Calculated properties

amorphous indium gallium zinc oxide with an atomic ratio of In:Ga:Zn = 1:2:1, Ga atom (bonded to 4 O; 3.92 Å from the defect) at interstitial H (charge +1; as a hydroxyl; nearest metals Ga at 2.4 Å, In at 2.6 Å, In at 2.7 Å, In at 2.9 Å and In at 3.0 Å); r2SCAN (remark: not checked against measurements; a learned potential made the glass; without the cell's charged background, about 0.2 eV higher per unit of positive charge; with the core hole its sign may differ); Ga 1s XPS binding energy shift (initial-state approximation) referenced to the mean of all Ga sites in the defect-free film -0.23 eV; initial-state Ga 1s core-level binding energy shift relative to the same atom in the defect-free structure 0.00 eV
a-InGaZnO4 at a low density of 5.53 g/cm³, Ga atom (neighbours O at 1.81, 1.84, 1.86 and 1.87 Å; nearest metal Zn at 2.88 Å), quenched, defect-free, sample ID 4; r2SCAN (remark: not checked against measurements; a learned potential made the glass); Ga 1s XPS binding energy shift (initial-state approximation) referenced to the mean of all Ga sites in the defect-free film -0.34 eV
amorphous Ga2O3, Ga atom (bonded to 4 O; 3.96 Å from the defect) at an O vacancy (charge +2; the missing O was bonded to 3 Ga; nearest metals Ga at 1.9 Å, Ga at 2.0 Å, Ga at 2.1 Å, Ga at 2.7 Å and Ga at 2.9 Å); r2SCAN (remark: not checked against measurements; a learned potential made the glass; without the cell's charged background, about 0.2 eV higher per unit of positive charge; with the core hole its sign may differ); Ga 1s XPS binding energy shift (initial-state approximation) referenced to the mean of all Ga sites in the defect-free film 0.03 eV; initial-state Ga 1s core-level binding energy shift relative to the same atom in the defect-free structure 0.22 eV
amorphous indium gallium zinc oxide with an atomic ratio of In:Ga:Zn = 1:3:6, Ga atom (bonded to 4 O; 3.61 Å from the defect) at an O vacancy holding one H (charge -1; as H on metal; the missing O was bonded to 2 Ga and 2 Zn; nearest metals Ga at 1.8 Å, Ga at 2.2 Å, Zn at 2.4 Å, Zn at 2.6 Å and Zn at 2.9 Å); r2SCAN (remark: not checked against measurements; a learned potential made the glass; metals trap two of the electrons, and in HSE06 such forms are almost never as stable as charge +1; without the cell's charged background, about 0.2 eV higher per unit of positive charge; with the core hole its sign may differ); Ga 1s XPS binding energy shift (initial-state approximation) referenced to the mean of all Ga sites in the defect-free film 0.41 eV; initial-state Ga 1s core-level binding energy shift relative to the same atom in the defect-free structure 0.00 eV
amorphous indium gallium zinc oxide with an atomic ratio of In:Ga:Zn = 1:3:2, Ga atom (bonded to 4 O; 2.37 Å from the defect) at interstitial H (charge -1; as a hydroxyl; nearest metals Ga at 2.4 Å, Ga at 2.4 Å, In at 2.6 Å, In at 2.6 Å and Ga at 3.0 Å); r2SCAN (remark: not checked against measurements; a learned potential made the glass; it may ionize in a larger cell; metals trap two of the electrons, and in HSE06 such forms are almost never as stable as charge +1; without the cell's charged background, about 0.2 eV higher per unit of positive charge; with the core hole its sign may differ); Ga 1s XPS binding energy shift (initial-state approximation) referenced to the mean of all Ga sites in the defect-free film 0.27 eV; initial-state Ga 1s core-level binding energy shift relative to the same atom in the defect-free structure 0.24 eV
amorphous Ga-Zn-O with Ga:Zn = 1:1, Ga atom (with a share of the trapped electrons; neighbours O at 1.80, 1.88 and 1.90 Å; nearest metal Zn at 2.56 Å; 1.65 Å from the defect) at an O vacancy (charge 0; the missing O was bonded to 1 Ga and 3 Zn; nearest metals Zn at 1.5 Å, Ga at 1.7 Å, Zn at 1.8 Å, Zn at 2.5 Å and Ga at 3.3 Å); r2SCAN (remark: not checked against measurements; a learned potential made the glass; with the core hole its sign may differ); Ga 1s XPS binding energy shift (initial-state approximation) referenced to the mean of all Ga sites in the defect-free film -0.10 eV; initial-state Ga 1s core-level binding energy shift relative to the same atom in the defect-free structure 0.11 eV
amorphous In-Ga-O with In:Ga = 1:1, Ga atom (neighbours O at 1.82, 1.82 and 1.97 Å; H at 1.54 Å; nearest metal Ga at 2.91 Å; 1.54 Å from the defect) at an O vacancy holding two H (charge 0; as two H on metals; the missing O was bonded to 1 In and 2 Ga; nearest metals Ga at 1.9 Å, Ga at 2.0 Å, In at 2.2 Å, In at 3.5 Å and Ga at 3.7 Å); r2SCAN (remark: not checked against measurements; a learned potential made the glass; with the core hole its sign may differ); Ga 1s XPS binding energy shift (initial-state approximation) referenced to the mean of all Ga sites in the defect-free film 0.14 eV; initial-state Ga 1s core-level binding energy shift relative to the same atom in the defect-free structure -0.10 eV
amorphous indium gallium zinc oxide with an atomic ratio of In:Ga:Zn = 2:1:2, Ga atom (bonded to 5 O; to 4 O without the defect; 3.66 Å from the defect) at an O vacancy (charge +2; the missing O was bonded to 2 In, 1 Ga and 1 Zn; nearest metals Zn at 1.9 Å, Ga at 2.0 Å, In at 2.4 Å, In at 2.6 Å and Ga at 3.3 Å); r2SCAN (remark: not checked against measurements; a learned potential made the glass; without the cell's charged background, about 0.2 eV higher per unit of positive charge; with the core hole its sign may differ); Ga 1s XPS binding energy shift (initial-state approximation) referenced to the mean of all Ga sites in the defect-free film 0.09 eV; initial-state Ga 1s core-level binding energy shift relative to the same atom in the defect-free structure -0.16 eV
amorphous Ga-Zn oxide (Ga:Zn = 5:1), Ga atom (bonded to 5 O; to 4 O without the defect; 2.41 Å from the defect) at interstitial H (charge -1; as a hydroxyl; nearest metals Ga at 2.3 Å, Ga at 2.4 Å, Ga at 2.4 Å, Ga at 2.9 Å and Ga at 3.0 Å); r2SCAN (remark: not checked against measurements; a learned potential made the glass; metals trap two of the electrons, and in HSE06 such forms are almost never as stable as charge +1; without the cell's charged background, about 0.2 eV higher per unit of positive charge; with the core hole its sign may differ); Ga 1s XPS binding energy shift (initial-state approximation) referenced to the mean of all Ga sites in the defect-free film -0.29 eV; initial-state Ga 1s core-level binding energy shift relative to the same atom in the defect-free structure -0.11 eV
amorphous indium gallium zinc oxide with an atomic ratio of In:Ga:Zn = 1:4:1, Ga atom (with a share of the trapped electrons; neighbours O at 1.85, 1.88 and 2.08 Å; nearest metal In at 2.65 Å; 3.49 Å from the defect) at interstitial H (charge -1; as a hydroxyl; nearest metals Ga at 2.4 Å, In at 2.4 Å, Ga at 2.6 Å, Ga at 2.7 Å and Ga at 3.3 Å); r2SCAN (remark: not checked against measurements; a learned potential made the glass; metals trap two of the electrons, and in HSE06 such forms are almost never as stable as charge +1; includes a lasting rearrangement of the glass; without the cell's charged background, about 0.2 eV higher per unit of positive charge; with the core hole its sign may differ); Ga 1s XPS binding energy shift (initial-state approximation) referenced to the mean of all Ga sites in the defect-free film -0.18 eV; initial-state Ga 1s core-level binding energy shift relative to the same atom in the defect-free structure -0.20 eV
amorphous indium gallium zinc oxide with an atomic ratio of In:Ga:Zn = 3:1:1, Ga atom (bonded to 4 O; 2.93 Å from the defect) at an O vacancy holding two H (charge +2; as one H on metal and a hydroxyl; the missing O was bonded to 2 In and 2 Zn; nearest metals In at 2.0 Å, Zn at 2.2 Å, In at 2.4 Å, Zn at 2.7 Å and Zn at 3.1 Å); r2SCAN (remark: not checked against measurements; a learned potential made the glass; without the cell's charged background, about 0.2 eV higher per unit of positive charge; with the core hole its sign may differ); Ga 1s XPS binding energy shift (initial-state approximation) referenced to the mean of all Ga sites in the defect-free film 0.14 eV; initial-state Ga 1s core-level binding energy shift relative to the same atom in the defect-free structure 0.03 eV
amorphous In-Ga oxide (In:Ga = 3:1), Ga atom (bonded to 4 O; to 5 O without the defect; 2.23 Å from the defect) at an O vacancy holding two H (charge +2; as one H on metal and a hydroxyl; the missing O was bonded to 2 In and 2 Ga; nearest metals Ga at 2.0 Å, In at 2.2 Å, Ga at 2.2 Å, In at 2.7 Å and Ga at 3.4 Å); r2SCAN (remark: not checked against measurements; a learned potential made the glass; without the cell's charged background, about 0.2 eV higher per unit of positive charge; with the core hole its sign may differ); Ga 1s XPS binding energy shift (initial-state approximation) referenced to the mean of all Ga sites in the defect-free film 0.34 eV; initial-state Ga 1s core-level binding energy shift relative to the same atom in the defect-free structure 0.43 eV